DFT results

Crystal; Space group; Case; Theory; Remark; Result
amorphous InGaZnO4; -; "O atom (bonded to 3 In and 1 Zn; 3.56 Å from the defect) at an O vacancy holding two H (charge 0; as two H on metals; the missing O was bonded to 3 In and 1 Zn; nearest metals In at 1.8 Å, Zn at 2.0 Å, In at 2.2 Å, In at 2.6 Å and Ga at 3.5 Å)"; LAK on r2SCAN geometries; "such values missed their lab check; a learned potential made the glass; includes a lasting rearrangement of the glass"; quadrupole coupling C_Q of ¹⁷O -1.71 MHz
non-crystalline SiCN hydrogenated to 39 at.% H (cell formula Si₃₆N₂₂C₂₈H₅₄); -; reaction Si-N + H2 → Si-H + H-N of one molecule with one Si-N bond, minimum from a search over such bonds; r2SCAN on r2SCAN+rVV10 geometries; "the same calculation in r2SCAN+rVV10 missed its lab check on reaction energies; the glass is a bond-switching model"; reaction energy (from the free gas and the empty glass, negative if favourable) -0.72 eV
Cu2O(100) with 5.6 bridging OH per nm² (a model of copper's native oxide), carrying the product of O-H* + MoCl5 → O-MoCl4* + HCl; -; reaction MoCl4* + H2 → MoHCl3* + HCl, 1.43 nm² cell; HSE06-D3(BJ)//r2SCAN+rVV10; "not checked against measurements; its electronic state is in doubt"; "reaction energy (from the separated reactants to the adsorbed products) 0.96 eV; reaction energy (from the separated reactants to the separated products) 1.30 eV; desorption energy of the gaseous product 0.34 eV"
zincblende AlP; F4̄3m; Ru in an interstitial position; HSE06; "a lower state may be missing; less sure for a partly filled d or f shell; this method missed its lab check"; "transition level above valence band (+2/+1) 0.80 eV; transition level below conduction band (+2/+1) 1.48 eV; transition level above valence band (+1/0) 1.40 eV; transition level below conduction band (+1/0) 0.88 eV"
Ta vacancy in a stack of amorphous HfO2 between TaN(001) electrodes; -; at interface 1, in the electrode monolayer next to the oxide, with 5 N–defect and 1 O–defect bonds, 8.0×10¹³ cm⁻²; HSE06; "one site in one model; the oxide holds a little charge at the Fermi level; only its sign was checked against measurements"; shift of the electron barrier (positive if the effective work function rises) 0.15 eV
bare NiSi(010), in the setting Pnma, whose b is the shortest axis; -; C atom (bonded to O and Co, and to Ni of the surface) of intact adsorbed CoCp(CO)2, coverage 0.89 per nm²; RPBE ΔSCF on r2SCAN+rVV10 geometries; "its lab check passed, but had no case like this; the thin slab distorts; the surface is metastable, as it has a lower form; partly dissociated, with a bond stretched by over 18%; a bond of the surface opens"; core-level C 1s binding energy (from the Fermi level, calibrated to one measured line) 285.72 eV
Ge–N bond scission by HCl(aq) in the Ge(OH)₃-NHGe(OH)₃ cluster model of an oxidized Ge nitride surface; -; 3 extra explicit H2O, [preassociated etchant] = 1 M, associative mechanism; r2SCAN-D4/SMD//B3LYP-D4; this method missed its lab check; "Gibbs energy of the reactant complex relative to the separated reactants (25 °C) -14.5 kJ/mol; Gibbs energy of the first transition state relative to the separated reactants (Ge-Cl forms, 25 °C) 1.6 kJ/mol; Gibbs energy of the intermediate relative to the separated reactants (adduct, 25 °C) -24.9 kJ/mol; Gibbs energy of the second transition state relative to the separated reactants (Ge-N breaks, 25 °C) 4.1 kJ/mol; Gibbs energy of the product complex relative to the separated reactants (25 °C) -19.6 kJ/mol"
parallel bilayer of CdI2-type CaCl2 on InSe with its upper layer shifted 7/12 of the cell's long diagonal from AbbA AbC stacking; -; sites lettered from the bottom, anions in capitals, strained to a common lattice, AbbA BcA is at 1/3; r2SCAN+rVV10; not checked against measurements; "energy relative to AbbA BcA stacking 6.66 meV per unit cell; interlayer spacing between the facing atomic planes 3.149 Å; electrostatic potential step (vacuum above minus below) 52.6 mV"